Relaxed structures from a DFT study of Ta on Si's site at the Si core of the basal 90° Shockley partial in SiC (P63mc)

They can include metastable forms and reference structures, such as a clean host or a free molecule. Learned potentials proposed many of the starting structures, and made any amorphous part.

The defect in the dipole's cell (C448Si447Ta, net moment 1 μB), relaxed in r2SCAN:
896
Lattice="19.5527 -20.1928 -1.5565 17.7566 20.1928 1.5522 0 0 12.3107" pbc="T T T"
Si 8.976 -2.386 -0.185
C 8.891 -5.504 -0.063
C 17.581 -17.966 -0.013
Si 19.371 -17.342 -0.008
C 19.455 -15.449 -0.01
Si 15.937 -14.798 -0.011
Si 21.243 -14.823 -0.011
C 15.969 -12.907 -0.011
C 21.283 -12.92 -0.013
Si 14.204 -12.278 -0.012
Si 19.511 -12.288 -0.012
Si 24.853 -12.306 -0.02
C 14.204 -10.404 -0.013
C 19.521 -10.395 -0.012
C 24.867 -10.393 -0.015
Si 12.428 -9.793 -0.014
Si 17.742 -9.766 -0.011
Si 23.085 -9.752 -0.013
Si 28.435 -9.758 -0.017
C 12.411 -7.918 -0.019
C 17.72 -7.873 -0.011
C 23.078 -7.84 -0.01
C 28.447 -7.825 -0.01
Si 8.884 -7.354 -0.035
Si 14.17 -7.284 -0.012
Si 19.489 -7.24 -0.01
Si 24.86 -7.192 -0.009
Si 30.249 -7.219 -0.01
C 14.129 -5.407 -0.009
C 19.434 -5.349 -0.008
C 24.83 -5.277 -0.004
C 30.287 -5.316 -0.006
Si 10.645 -4.888 -0.02
Si 5.413 -4.812 -0.021
Si 15.873 -4.749 -0.007
Si 21.199 -4.703 -0.009
Si 32.106 -4.7 -0.005
Si 26.613 -4.604 0.048
C 10.653 -3.057 -0.01
C 5.495 -2.925 -0.019
C 15.771 -2.858 0
C 21.079 -2.807 -0.011
C 32.219 -2.797 0.002
Si 13.986 -2.255 0.003
Si 3.796 -2.237 0.011
Si 19.258 -2.195 -0.005
Si 24.614 -2.096 0.026
Si 30.445 -2.134 -0.024
C 13.781 -0.367 0.027
C 19.045 -0.31 -0.002
C 36.018 -0.305 -0.004
C 4.059 -0.344 0.071
Si 5.934 0.245 0.122
Si 11.988 0.229 0.07
C 26.512 -2.67 0.212
Si 27.142 0.552 0.376
Si 9.405 0.205 1.201
C 8.075 -3.028 1.362
Si 25.056 0.542 1.41
C 8.966 2.096 1.413
C 20.234 -17.979 1.534
C 22.12 -15.464 1.529
C 16.805 -15.434 1.527
Si 18.584 -14.809 1.527
Si 23.92 -14.849 1.521
C 13.325 -12.885 1.528
C 18.623 -12.912 1.527
C 23.954 -12.936 1.521
Si 16.855 -12.283 1.527
Si 22.178 -12.293 1.525
C 11.549 -10.412 1.526
C 16.859 -10.399 1.527
C 22.192 -10.392 1.526
C 27.541 -10.406 1.521
Si 9.773 -9.808 1.524
Si 15.083 -9.778 1.527
Si 20.408 -9.761 1.528
Si 25.762 -9.751 1.525
C 9.765 -7.943 1.511
C 15.062 -7.895 1.525
C 20.391 -7.86 1.529
C 25.765 -7.827 1.529
Si 11.53 -7.326 1.526
Si 16.823 -7.257 1.529
Si 22.167 -7.222 1.529
Si 27.553 -7.185 1.534
C 6.26 -5.456 1.515
C 11.509 -5.465 1.529
C 16.771 -5.372 1.531
C 22.117 -5.327 1.531
C 27.563 -5.264 1.549
Si 8.032 -4.877 1.457
Si 13.241 -4.788 1.529
Si 18.524 -4.725 1.531
Si 23.889 -4.668 1.535
Si 29.396 -4.661 1.532
C 2.897 -2.87 1.542
C 13.166 -2.897 1.541
C 18.407 -2.832 1.534
C 23.755 -2.774 1.544
C 29.467 -2.761 1.53
Si 6.376 -2.357 1.526
Si 11.396 -2.311 1.525
Si 16.605 -2.216 1.541
Si 21.922 -2.17 1.538
Si 33.147 -2.178 1.536
C 21.673 -0.289 1.536
C 33.37 -0.284 1.504
Si 19.879 0.331 1.543
Si 35.169 0.335 1.526
Si 29.928 0.387 1.523
C 14.377 2.178 1.55
C 19.714 2.223 1.543
Si 5.182 2.798 1.544
Si 10.75 2.757 1.515
Si 16.148 2.822 1.546
Si 21.457 2.87 1.543
Si 31.856 2.889 1.544
C 5.249 4.699 1.535
C 10.686 4.66 1.53
C 16.064 4.712 1.542
C 21.389 4.754 1.547
C 31.919 4.776 1.543
Si 7.056 5.31 1.508
Si 12.467 5.315 1.539
Si 17.834 5.356 1.543
Si 28.423 5.456 1.548
C 7.077 7.232 1.526
C 12.443 7.226 1.54
C 17.797 7.251 1.543
C 23.115 7.288 1.549
C 28.424 7.32 1.543
Si 10.654 7.854 1.537
Si 16.012 7.869 1.543
Si 21.339 7.89 1.545
Si 26.649 7.916 1.548
C 10.659 9.772 1.542
C 16.009 9.763 1.544
C 21.329 9.767 1.542
C 26.644 9.776 1.538
Si 14.232 10.399 1.544
Si 19.559 10.397 1.543
Si 24.868 10.384 1.54
C 14.258 12.305 1.547
C 19.575 12.287 1.544
C 24.867 12.251 1.535
Si 16.046 12.927 1.547
Si 21.35 12.9 1.542
C 16.106 14.821 1.55
C 21.394 14.781 1.543
Si 17.901 15.449 1.55
C 11.154 -0.421 1.591
C 1.35 -0.316 1.552
C 16.385 -0.331 1.558
Si 3.156 0.304 1.568
Si 14.565 0.285 1.583
C 3.355 2.196 1.551
C 30.081 2.282 1.558
C 24.9 2.395 1.552
Si 26.654 2.998 1.606
C 26.659 4.851 1.575
Si 23.14 5.411 1.554
C 18.018 17.345 1.556
Si 16.271 17.993 1.554
Si 27.669 -2.079 1.652
C 28.15 -0.229 1.736
C 6.747 -0.522 1.758
C 8.279 -0.527 2.472
Si 8.81 -2.357 2.905
Si 8.884 -7.34 3.045
C 8.88 -5.48 3.02
Si 10.619 -4.832 3.049
Si 24.676 -2.115 3.048
C 30.822 -0.252 3.017
C 24.398 -0.233 3.005
Si 7.941 2.72 2.971
C 7.953 4.643 3.026
C 17.576 -17.965 3.067
Si 19.367 -17.341 3.07
C 19.452 -15.448 3.067
Si 15.948 -14.784 3.067
Si 21.241 -14.821 3.066
C 15.976 -12.899 3.067
C 21.282 -12.919 3.064
Si 14.207 -12.28 3.068
Si 19.51 -12.288 3.066
Si 24.855 -12.309 3.057
C 14.206 -10.407 3.067
C 19.52 -10.395 3.067
C 24.868 -10.396 3.063
Si 12.431 -9.797 3.064
Si 17.741 -9.768 3.067
Si 23.085 -9.754 3.065
Si 28.435 -9.76 3.063
C 12.418 -7.928 3.059
C 17.719 -7.875 3.067
C 23.078 -7.842 3.067
C 28.446 -7.831 3.072
Si 14.172 -7.285 3.063
Si 19.487 -7.241 3.068
Si 24.86 -7.195 3.068
Si 30.242 -7.209 3.076
C 14.132 -5.408 3.064
C 19.432 -5.352 3.07
C 24.833 -5.283 3.068
C 30.271 -5.293 3.084
Si 5.414 -4.817 3.065
Si 15.872 -4.747 3.07
Si 21.195 -4.706 3.07
Si 32.099 -4.701 3.075
Si 26.626 -4.617 3.08
C 5.502 -2.94 3.072
C 10.576 -2.937 3.056
C 15.766 -2.854 3.077
C 21.068 -2.814 3.073
C 32.197 -2.806 3.08
C 26.573 -2.687 3.102
Si 3.792 -2.247 3.08
Si 13.976 -2.248 3.085
Si 19.253 -2.198 3.075
Si 30.426 -2.116 3.071
C 13.694 -0.366 3.139
C 3.977 -0.348 3.11
C 19.034 -0.314 3.075
C 36.009 -0.303 3.077
Si 5.768 0.242 3.146
Si 0.51 0.322 3.094
Si 17.238 0.312 3.087
Si 22.541 0.364 3.052
Si 32.567 0.358 3.053
C 6.069 2.133 3.067
C 11.659 2.12 3.086
C 17.063 2.205 3.082
C 22.346 2.25 3.082
C 32.71 2.252 3.078
Si 2.489 2.832 3.093
Si 13.449 2.782 3.089
Si 18.817 2.845 3.08
Si 24.062 2.935 3.103
Si 34.485 2.869 3.077
Si 29.275 2.996 3.093
C 13.374 4.681 3.08
C 18.736 4.732 3.081
C 24.024 4.806 3.102
C 29.298 4.848 3.083
Si 9.758 5.28 3.064
Si 15.154 5.335 3.082
Si 20.495 5.377 3.083
Si 25.777 5.449 3.108
Si 31.068 5.433 3.082
C 9.758 7.208 3.074
C 15.122 7.237 3.082
C 20.461 7.265 3.083
C 25.767 7.314 3.091
Si 7.978 7.865 3.069
Si 13.333 7.858 3.081
Si 18.682 7.879 3.082
Si 23.992 7.907 3.086
Si 29.309 7.917 3.082
C 13.335 9.763 3.083
C 18.673 9.765 3.082
C 23.983 9.772 3.08
Si 11.557 10.413 3.083
Si 16.901 10.398 3.082
Si 22.212 10.392 3.081
C 11.578 12.332 3.09
C 16.924 12.296 3.085
C 22.219 12.272 3.08
Si 13.376 12.944 3.087
Si 18.704 12.918 3.084
Si 23.993 12.869 3.073
C 13.428 14.843 3.091
C 18.761 14.807 3.087
Si 20.545 15.428 3.085
Si 15.237 15.464 3.09
C 15.353 17.362 3.095
Si 18.921 17.979 3.096
Si 11.817 0.219 3.187
C 27.521 2.382 3.15
Si 27.873 0.572 3.446
Si 8.34 0.214 4.293
C 8.06 -3.007 4.496
Si 29.971 0.536 4.475
C 8.795 2.082 4.503
C 20.232 -17.978 4.607
Si 22.038 -17.358 4.611
C 22.119 -15.462 4.603
C 16.803 -15.436 4.607
Si 18.583 -14.81 4.607
Si 23.919 -14.847 4.596
C 13.321 -12.892 4.607
C 18.622 -12.913 4.606
C 23.953 -12.936 4.596
Si 16.855 -12.283 4.607
Si 22.178 -12.293 4.602
C 11.549 -10.413 4.603
C 16.859 -10.399 4.607
C 22.191 -10.392 4.604
C 27.54 -10.409 4.599
Si 9.773 -9.809 4.599
Si 15.083 -9.777 4.605
Si 20.409 -9.76 4.605
Si 25.762 -9.751 4.602
C 9.766 -7.946 4.584
C 15.061 -7.893 4.604
C 20.393 -7.859 4.607
C 25.763 -7.827 4.607
Si 11.529 -7.324 4.589
Si 16.822 -7.257 4.606
Si 22.169 -7.221 4.607
Si 27.549 -7.179 4.612
C 6.261 -5.462 4.597
C 11.508 -5.459 4.582
C 16.769 -5.372 4.609
C 22.124 -5.323 4.608
C 27.541 -5.247 4.624
Si 8.023 -4.868 4.556
Si 13.248 -4.799 4.603
Si 18.522 -4.726 4.609
Si 23.901 -4.665 4.606
Si 29.347 -4.608 4.609
C 2.901 -2.865 4.621
C 13.181 -2.919 4.613
C 18.402 -2.834 4.612
C 23.801 -2.763 4.599
C 29.347 -2.633 4.605
Si 11.415 -2.365 4.626
Si 6.38 -2.298 4.609
Si 16.604 -2.217 4.616
Si 21.94 -2.17 4.603
Si 33.14 -2.178 4.609
C 1.366 -0.316 4.642
C 16.397 -0.331 4.624
C 21.683 -0.291 4.581
C 33.366 -0.285 4.608
Si 14.589 0.286 4.64
Si 19.881 0.33 4.602
Si 35.164 0.336 4.618
Si 25.112 0.393 4.601
C 3.369 2.19 4.635
C 14.392 2.18 4.623
C 19.712 2.222 4.617
C 24.951 2.29 4.633
C 30.138 2.387 4.623
Si 10.681 2.685 4.598
Si 5.203 2.784 4.628
Si 16.155 2.825 4.621
Si 21.454 2.868 4.618
Si 31.89 2.933 4.619
C 10.653 4.62 4.61
C 5.256 4.689 4.615
C 16.068 4.714 4.619
C 21.387 4.754 4.621
C 26.658 4.837 4.649
C 31.939 4.806 4.62
Si 7.063 5.296 4.587
Si 12.45 5.295 4.616
Si 17.836 5.358 4.62
Si 23.135 5.42 4.628
Si 28.423 5.446 4.632
C 7.08 7.224 4.604
C 12.435 7.214 4.618
C 17.798 7.252 4.62
C 23.112 7.294 4.624
C 28.424 7.314 4.624
Si 10.652 7.853 4.614
Si 16.013 7.869 4.62
Si 21.337 7.893 4.622
Si 26.65 7.915 4.627
C 10.659 9.77 4.619
C 16.009 9.763 4.621
C 21.328 9.769 4.62
C 26.644 9.775 4.616
Si 14.233 10.401 4.621
Si 19.558 10.397 4.621
Si 24.869 10.386 4.617
C 14.259 12.306 4.624
C 19.575 12.287 4.622
C 24.869 12.256 4.612
Si 16.047 12.928 4.624
Si 21.35 12.899 4.62
C 16.107 14.822 4.627
C 21.394 14.779 4.621
Si 17.902 15.45 4.627
C 18.018 17.349 4.635
Si 16.269 17.993 4.633
Si 27.383 -2.058 4.673
C 6.596 -0.402 4.688
Si 3.184 0.299 4.667
Si 26.663 2.978 4.677
C 11.023 -0.535 4.835
C 26.889 -0.226 4.8
C 9.482 -0.555 5.513
Si 8.976 -2.386 5.971
C 17.58 -17.966 6.142
Si 19.371 -17.342 6.147
C 19.455 -15.449 6.145
Si 15.937 -14.798 6.145
Si 21.243 -14.823 6.144
C 15.969 -12.907 6.144
C 21.283 -12.92 6.142
Si 14.204 -12.278 6.145
Si 19.511 -12.288 6.144
Si 24.853 -12.308 6.135
C 14.204 -10.404 6.143
C 19.52 -10.396 6.144
C 24.866 -10.396 6.141
Si 12.428 -9.793 6.142
Si 17.741 -9.767 6.144
Si 23.084 -9.753 6.143
Si 28.436 -9.762 6.139
C 12.411 -7.918 6.136
C 17.719 -7.874 6.145
C 23.077 -7.842 6.146
C 28.447 -7.834 6.145
Si 8.884 -7.354 6.12
Si 14.17 -7.284 6.143
Si 19.488 -7.241 6.146
Si 24.859 -7.195 6.146
Si 30.242 -7.21 6.137
C 8.891 -5.504 6.092
C 14.129 -5.407 6.146
C 19.433 -5.351 6.147
C 30.27 -5.294 6.132
Si 10.645 -4.888 6.136
Si 5.413 -4.812 6.134
Si 15.872 -4.749 6.149
Si 21.196 -4.705 6.145
Si 32.093 -4.694 6.142
C 10.653 -3.056 6.146
C 5.496 -2.925 6.137
C 21.072 -2.81 6.14
C 32.179 -2.789 6.137
Si 19.255 -2.197 6.148
Si 30.39 -2.113 6.126
C 24.226 -0.256 6.104
C 30.647 -0.221 6.082
Si 22.48 0.354 6.129
Si 32.501 0.368 6.126
C 11.685 2.121 6.141
Si 7.952 2.724 6.09
C 7.957 4.646 6.125
Si 9.758 5.283 6.144
Si 7.978 7.864 6.146
C 24.83 -5.281 6.151
Si 26.623 -4.618 6.179
C 15.77 -2.858 6.156
C 26.565 -2.686 6.223
Si 13.986 -2.255 6.158
Si 3.797 -2.237 6.166
Si 24.634 -2.111 6.163
C 13.78 -0.367 6.182
C 4.059 -0.344 6.227
C 19.044 -0.312 6.151
C 36.018 -0.304 6.15
Si 11.988 0.228 6.226
Si 0.504 0.323 6.168
Si 17.232 0.311 6.165
C 6.099 2.142 6.183
C 17.061 2.204 6.162
C 22.337 2.25 6.151
C 32.698 2.253 6.157
C 27.507 2.36 6.229
Si 13.461 2.794 6.153
Si 18.817 2.843 6.158
Si 24.057 2.939 6.155
Si 29.265 2.943 6.179
Si 34.481 2.866 6.159
C 13.379 4.687 6.155
C 18.736 4.73 6.159
C 24.022 4.808 6.158
C 29.29 4.817 6.17
Si 15.157 5.338 6.156
Si 20.495 5.375 6.16
Si 25.778 5.445 6.181
Si 31.061 5.421 6.161
C 9.758 7.21 6.152
C 15.123 7.239 6.158
C 20.461 7.264 6.16
C 25.767 7.312 6.167
Si 13.334 7.857 6.156
Si 18.682 7.879 6.16
Si 23.992 7.906 6.163
Si 29.309 7.917 6.16
C 13.336 9.762 6.158
C 18.674 9.765 6.16
C 23.984 9.772 6.157
Si 11.558 10.411 6.158
Si 16.901 10.397 6.16
Si 22.212 10.392 6.158
C 11.58 12.328 6.162
C 16.925 12.295 6.162
C 22.219 12.271 6.158
Si 13.376 12.944 6.163
Si 18.705 12.918 6.161
Si 23.993 12.866 6.153
C 13.428 14.843 6.167
C 18.762 14.808 6.164
Si 20.547 15.431 6.163
Si 15.236 15.463 6.166
C 15.348 17.362 6.169
Si 18.925 17.98 6.175
Si 5.935 0.245 6.278
Si 27.162 0.546 6.528
Si 9.405 0.204 7.356
C 8.075 -3.028 7.518
Si 8.032 -4.877 7.612
Si 25.065 0.544 7.562
C 8.966 2.096 7.568
C 20.233 -17.98 7.689
C 22.12 -15.464 7.685
C 16.805 -15.435 7.683
Si 18.583 -14.809 7.683
Si 23.92 -14.849 7.677
C 13.324 -12.888 7.684
C 18.622 -12.913 7.682
C 23.954 -12.936 7.677
Si 16.855 -12.284 7.682
Si 22.178 -12.294 7.681
C 11.549 -10.413 7.682
C 16.859 -10.4 7.682
C 22.191 -10.393 7.682
C 27.541 -10.406 7.678
Si 9.773 -9.808 7.679
Si 15.083 -9.779 7.682
Si 20.408 -9.761 7.683
Si 25.761 -9.752 7.679
C 9.765 -7.944 7.666
C 15.062 -7.895 7.681
C 20.391 -7.861 7.684
C 25.764 -7.829 7.684
Si 11.53 -7.326 7.681
Si 16.823 -7.258 7.684
Si 22.166 -7.224 7.684
Si 27.553 -7.19 7.687
C 6.26 -5.456 7.671
C 11.509 -5.465 7.684
C 16.77 -5.372 7.687
C 22.115 -5.329 7.685
C 27.563 -5.271 7.695
Si 13.241 -4.788 7.684
Si 18.524 -4.726 7.687
Si 23.886 -4.671 7.685
Si 29.397 -4.665 7.687
C 2.897 -2.87 7.696
C 13.166 -2.897 7.697
C 18.407 -2.832 7.689
C 23.749 -2.776 7.678
C 29.472 -2.766 7.69
Si 6.376 -2.357 7.681
Si 11.396 -2.311 7.681
Si 16.605 -2.217 7.696
Si 21.92 -2.171 7.681
Si 33.147 -2.179 7.674
Si 27.675 -2.086 7.709
C 11.154 -0.421 7.747
C 1.35 -0.316 7.706
C 16.385 -0.331 7.713
C 21.675 -0.289 7.681
C 33.366 -0.284 7.657
Si 3.156 0.304 7.723
Si 14.565 0.284 7.738
Si 19.88 0.331 7.693
Si 35.166 0.335 7.68
Si 29.925 0.387 7.684
C 3.355 2.196 7.706
C 14.377 2.177 7.705
C 19.715 2.223 7.695
C 30.08 2.281 7.716
C 24.9 2.395 7.708
Si 5.182 2.798 7.699
Si 10.75 2.757 7.67
Si 16.148 2.822 7.7
Si 21.458 2.87 7.693
Si 31.855 2.889 7.701
C 5.248 4.699 7.691
C 10.686 4.66 7.686
C 16.064 4.712 7.697
C 21.389 4.754 7.699
C 26.659 4.85 7.729
C 31.919 4.775 7.699
Si 7.056 5.309 7.663
Si 12.467 5.315 7.694
Si 17.834 5.356 7.697
Si 23.14 5.411 7.704
Si 28.423 5.454 7.706
C 7.077 7.232 7.682
C 12.443 7.225 7.695
C 17.797 7.251 7.698
C 23.115 7.288 7.701
C 28.424 7.319 7.699
Si 10.655 7.852 7.692
Si 16.013 7.869 7.698
Si 21.339 7.89 7.699
Si 26.649 7.915 7.704
C 10.659 9.769 7.695
C 16.009 9.763 7.699
C 21.329 9.767 7.698
C 26.644 9.776 7.694
Si 14.233 10.398 7.698
Si 19.559 10.397 7.698
Si 24.868 10.384 7.695
C 14.259 12.303 7.7
C 19.576 12.287 7.7
C 24.867 12.251 7.69
Si 16.047 12.927 7.7
Si 21.351 12.899 7.697
C 16.107 14.82 7.702
C 21.395 14.781 7.698
Si 17.902 15.449 7.703
C 18.019 17.345 7.708
Si 16.272 17.993 7.705
Si 26.654 2.994 7.76
C 6.747 -0.522 7.914
C 28.153 -0.238 7.885
C 8.279 -0.526 8.627
C 26.5 -2.705 9.098
Si 8.81 -2.357 9.061
Si 7.941 2.72 9.127
C 17.576 -17.966 9.222
Si 19.367 -17.342 9.225
C 19.452 -15.448 9.223
Si 15.946 -14.787 9.223
Si 21.241 -14.822 9.221
C 15.975 -12.901 9.223
C 21.282 -12.919 9.22
Si 14.206 -12.281 9.224
Si 19.51 -12.288 9.222
Si 24.855 -12.309 9.213
C 14.206 -10.407 9.222
C 19.52 -10.396 9.222
C 24.868 -10.395 9.219
Si 12.431 -9.797 9.22
Si 17.741 -9.768 9.222
Si 23.084 -9.754 9.221
Si 28.435 -9.758 9.22
C 12.418 -7.928 9.215
C 17.719 -7.875 9.223
C 23.076 -7.843 9.223
C 28.447 -7.826 9.229
Si 8.884 -7.341 9.201
Si 14.173 -7.285 9.218
Si 19.488 -7.241 9.223
Si 24.858 -7.198 9.222
Si 30.249 -7.221 9.223
C 8.88 -5.48 9.175
C 14.132 -5.408 9.219
C 19.432 -5.351 9.226
C 24.826 -5.289 9.223
C 30.291 -5.319 9.223
Si 5.413 -4.817 9.22
Si 10.619 -4.832 9.204
Si 15.872 -4.747 9.226
Si 21.196 -4.705 9.225
Si 32.113 -4.708 9.221
Si 26.61 -4.625 9.205
C 5.501 -2.94 9.228
C 10.576 -2.937 9.211
C 15.767 -2.854 9.233
C 21.073 -2.812 9.225
C 32.24 -2.816 9.214
Si 3.791 -2.247 9.236
Si 13.977 -2.248 9.24
Si 19.255 -2.197 9.229
Si 24.644 -2.105 9.18
Si 30.482 -2.138 9.221
C 19.036 -0.313 9.227
C 30.819 -0.264 9.177
C 36.008 -0.303 9.231
C 24.377 -0.224 9.153
Si 0.509 0.321 9.249
Si 17.238 0.312 9.24
Si 22.53 0.368 9.199
Si 32.564 0.355 9.211
C 6.069 2.133 9.222
C 11.659 2.12 9.241
C 17.063 2.205 9.237
C 32.709 2.249 9.233
C 22.338 2.254 9.234
Si 2.488 2.832 9.248
Si 13.449 2.782 9.245
Si 18.817 2.845 9.233
Si 34.484 2.867 9.233
C 7.953 4.643 9.181
C 13.375 4.681 9.236
C 18.736 4.732 9.236
C 29.296 4.842 9.24
Si 9.758 5.279 9.22
Si 15.155 5.334 9.237
Si 20.495 5.377 9.237
Si 31.066 5.43 9.239
C 9.758 7.208 9.23
C 15.122 7.237 9.237
C 20.461 7.265 9.237
C 25.767 7.313 9.246
Si 7.978 7.864 9.224
Si 13.334 7.858 9.236
Si 18.682 7.879 9.237
Si 23.992 7.906 9.241
Si 29.309 7.916 9.238
C 13.335 9.763 9.237
C 18.673 9.765 9.237
C 23.983 9.772 9.235
Si 11.557 10.413 9.233
Si 16.901 10.398 9.237
Si 22.212 10.392 9.236
C 11.578 12.332 9.234
C 16.924 12.296 9.239
C 22.219 12.272 9.235
Si 13.376 12.944 9.236
Si 18.704 12.918 9.239
Si 23.993 12.869 9.229
C 13.428 14.842 9.234
C 18.761 14.807 9.241
Si 20.545 15.428 9.24
Si 15.237 15.464 9.239
C 15.353 17.362 9.237
Si 18.921 17.979 9.249
C 13.695 -0.366 9.295
C 3.976 -0.348 9.265
Si 5.768 0.241 9.301
Si 11.818 0.219 9.342
C 27.515 2.373 9.302
Si 24.052 2.946 9.253
Si 29.269 2.986 9.253
C 24.021 4.813 9.253
Si 25.777 5.447 9.263
Si 27.859 0.547 9.619
Si 8.34 0.214 10.448
Si 29.95 0.504 10.637
C 9.766 -7.946 10.739
Si 11.529 -7.324 10.744
C 11.508 -5.459 10.737
Si 8.023 -4.868 10.711
C 8.06 -3.007 10.651
C 21.677 -0.287 10.735
C 8.795 2.082 10.658
Si 7.063 5.296 10.743
C 20.232 -17.978 10.763
Si 22.038 -17.358 10.766
C 22.119 -15.462 10.759
C 16.803 -15.437 10.762
Si 18.582 -14.811 10.762
Si 23.919 -14.847 10.752
C 13.321 -12.893 10.762
C 18.622 -12.914 10.761
C 23.953 -12.935 10.752
Si 16.855 -12.283 10.762
Si 22.178 -12.293 10.758
C 11.549 -10.413 10.758
C 16.859 -10.399 10.762
C 22.191 -10.392 10.76
C 27.54 -10.407 10.754
Si 9.773 -9.809 10.754
Si 15.083 -9.777 10.76
Si 20.409 -9.76 10.761
Si 25.764 -9.748 10.758
C 15.062 -7.893 10.759
C 20.393 -7.858 10.762
C 25.767 -7.819 10.762
Si 16.823 -7.257 10.761
Si 22.17 -7.219 10.762
Si 27.552 -7.165 10.767
C 6.26 -5.462 10.752
C 16.77 -5.372 10.764
C 22.125 -5.321 10.763
C 27.554 -5.196 10.777
Si 13.248 -4.799 10.758
Si 18.523 -4.725 10.765
Si 23.902 -4.662 10.762
Si 29.42 -4.642 10.762
C 2.899 -2.865 10.776
C 13.181 -2.919 10.768
C 18.406 -2.833 10.768
C 23.806 -2.757 10.754
C 29.561 -2.75 10.754
Si 11.415 -2.365 10.781
Si 6.38 -2.298 10.764
Si 16.606 -2.217 10.772
Si 21.939 -2.166 10.758
Si 33.154 -2.183 10.764
Ta 27.484 -2.109 10.796
C 6.596 -0.402 10.843
C 1.365 -0.316 10.797
C 16.399 -0.331 10.779
C 33.369 -0.288 10.763
Si 3.183 0.299 10.822
Si 14.59 0.287 10.795
Si 19.878 0.331 10.757
Si 35.165 0.335 10.773
Si 25.046 0.434 10.76
C 3.369 2.19 10.79
C 14.393 2.18 10.778
C 19.709 2.223 10.772
C 24.922 2.318 10.787
C 30.133 2.367 10.78
Si 10.681 2.685 10.754
Si 5.202 2.784 10.783
Si 16.156 2.825 10.776
Si 21.45 2.871 10.773
Si 31.884 2.925 10.775
Si 26.653 2.969 10.829
C 10.653 4.62 10.765
C 5.256 4.689 10.771
C 16.069 4.714 10.775
C 21.386 4.755 10.776
C 26.655 4.833 10.804
C 31.936 4.8 10.775
Si 12.45 5.295 10.771
Si 17.837 5.357 10.775
Si 23.134 5.423 10.783
Si 28.421 5.443 10.787
C 7.08 7.224 10.759
C 12.435 7.215 10.773
C 17.798 7.252 10.776
C 23.111 7.296 10.78
C 28.424 7.312 10.779
Si 10.652 7.854 10.769
Si 16.014 7.869 10.775
Si 21.337 7.893 10.777
Si 26.65 7.914 10.782
C 10.659 9.772 10.773
C 16.009 9.764 10.776
C 21.327 9.769 10.775
C 26.644 9.774 10.771
Si 14.233 10.401 10.775
Si 19.558 10.397 10.776
Si 24.869 10.385 10.772
C 14.257 12.307 10.777
C 19.574 12.287 10.777
C 24.868 12.255 10.767
Si 16.046 12.928 10.778
Si 21.349 12.899 10.775
C 16.105 14.823 10.779
C 21.393 14.779 10.777
Si 17.901 15.451 10.781
C 18.017 17.349 10.787
Si 16.268 17.993 10.783
C 11.023 -0.535 10.991
C 26.777 -0.145 10.955
C 9.482 -0.555 11.668
C 30.654 -0.236 12.24
Si 7.952 2.724 12.246
C 24.199 -0.247 12.27
Si 0.504 0.323 12.323
Si 17.233 0.312 12.321
Si 22.462 0.36 12.292
Si 32.504 0.363 12.282
C 6.099 2.142 12.339
C 11.686 2.121 12.297
C 17.061 2.204 12.318
C 22.329 2.254 12.31
C 32.699 2.25 12.312
Si 13.461 2.794 12.308
Si 18.817 2.843 12.315
Si 24.047 2.95 12.313
Si 29.263 2.94 12.331
Si 34.481 2.864 12.314
C 7.957 4.647 12.281
C 13.379 4.688 12.311
C 18.736 4.73 12.315
C 24.018 4.814 12.318
C 29.29 4.815 12.324
Si 9.758 5.283 12.299
Si 15.157 5.338 12.312
Si 20.495 5.376 12.317
Si 25.777 5.445 12.336
Si 31.06 5.42 12.315
C 9.758 7.211 12.307
C 15.123 7.239 12.313
C 20.461 7.264 12.316
C 25.767 7.311 12.323
Si 7.978 7.865 12.301
Si 13.335 7.857 12.311
Si 18.682 7.879 12.315
Si 23.991 7.906 12.319
Si 29.309 7.917 12.315
C 13.337 9.762 12.313
C 18.673 9.766 12.315
C 23.984 9.772 12.313
Si 11.56 10.41 12.314
Si 16.9 10.398 12.315
Si 22.212 10.392 12.314
C 11.582 12.324 12.318
C 16.923 12.297 12.317
C 22.219 12.271 12.313
Si 13.377 12.942 12.319
Si 18.704 12.919 12.317
Si 23.993 12.866 12.308
C 13.432 14.841 12.322
C 18.76 14.809 12.319
Si 20.545 15.431 12.318
Si 15.239 15.463 12.321
C 15.357 17.36 12.325
Si 18.922 17.98 12.33
C 27.504 2.362 12.388
